Calculated properties

α-Ga$_{2}$O$_{3}$:Zr (R-3c) with 1.56% of Ga replaced by Zr (6.5 × 10^20 cm^-3), regularly spaced neutral dopants, constrained to the pristine r2SCAN cell, no SO coupling | LAK on r2SCAN geometries (remark: not checked against measurements) | mean height above the valence-band top of the Zr d level resonant with the conduction band: 5.56 eV | bottom of the Zr d level in the conduction band, measured from the valence band maximum: 5.52 eV | upper edge of the zirconium d resonance in the conduction band with respect to the valence-band maximum: 5.60 eV | fractional occupation of the Zr d level in the conduction band: 0.0 % | percentage zirconium character of the resonant Zr d level in the conduction band: 73 %